Calculated properties

| Formula | Space group | System | Functional | Remark | Result |
|---|---|---|---|---|---|
| monoclinic zirconium(IV) oxide | - | chlorine at the oxygen position (Cl$_{O}$), charge 0, spin 1/2, on the O site with 3 Zr at a mean 2.09 Å, about C1 symmetry, nucleus: Zr with 7 O at 2.06 to 2.28 Å, 3.12 Å from the atom with the most spin | HSE06 hybrid DFT | not checked against measurements | e²qQ/h (⁹¹Zr) -8.43 MHz; quadrupole asymmetry parameter 0.63 |
| hafnium zirconate | Pc | vacancy–aluminum defect pair (v$_{O}$–Al$_{Zr}$), polar orthorhombic phase, Hf and Zr in alternate (001) planes, charge +2, spin 1/2, on the O site with 2 Hf and 2 Zr at a mean 2.19 Å, about C1 symmetry, nucleus: Zr with 7 O at 2.04 to 2.51 Å, 2.51 Å from the atom with the most spin | HSE06 hybrid DFT | - | e²qQ/h (⁹¹Zr) -40.1 MHz; quadrupole asymmetry parameter 0.40; Voronoi atomic spin population ρ -0.006 electrons; s-projected spin magnetization within the atom's PAW sphere -0.001 electrons; atomic d spin population ρ$_{d}$ (PAW sphere) -0.005 electrons |